Simulation summary

Task: estimate the r²SCAN + spin-orbit coupling result for U3O8(OH)2 (P-1).
Answer: valence-band spin splitting 0.00 meV, valence-band spin-splitting strength αv 0.00 eV Å, conduction-band spin splitting 0.00 meV and spin-splitting coefficient α for conduction electrons 0.00 eV Å

Task: estimate the r²SCAN + spin-orbit coupling result for potassium lead tribromide (KPbBr3) (R3c).
Answer: valence-band spin splitting 14 meV, valence-band spin-splitting strength αv 0.39 eV Å, conduction-band spin splitting 150 meV and spin-splitting coefficient α for conduction electrons 1.2 eV Å

Q: What does r²SCAN + spin-orbit coupling give for CdGaSbO5 (C2/c)?
A: The valence-band spin splitting is 0.00 meV, the valence-band spin-splitting strength αv is 0.00 eV Å, the conduction-band spin splitting is 0.00 meV and the spin-splitting coefficient α for conduction electrons is 0.00 eV Å.

Task: estimate the r²SCAN + spin-orbit coupling result for La2CuInSe4 (Cmcm).
Answer: valence-band spin splitting 0.00 meV, valence-band spin-splitting strength αv 0.00 eV Å, conduction-band spin splitting 0.00 meV and spin-splitting coefficient α for conduction electrons 0.00 eV Å